Simulation summary

monoclinic B4C (tetraboron carbide) (Cm), chromium replacing boron (Cr(B))
functional: the study of a defect (r²SCAN, against HSE06's band edges)
defect's formation energy in mid-gap, under the growth that favours it: 2.98 eV

Pt15CdSi8 (I-4m2)
functional: DFT (r2SCAN)
volume: 15.7 Å³/atom

(0 0 1)-oriented orthorhombic Pb5Bi3 surface (Amm2)
functional: r²SCAN+rVV10
surface energy: 0.47 J/m2

stannite CuZn2GaSe4
functional: r²SCAN+rVV10
elongation of the equilibrium shape: 1.04
flatness of the equilibrium shape: 1
share of the equilibrium shape on its main form of face: 57 %
mean surface energy of the equilibrium shape: 0.59 J/m²
formation energy of a 5 nm particle: -0.585 eV per atom
sphericity of the equilibrium shape: 0.92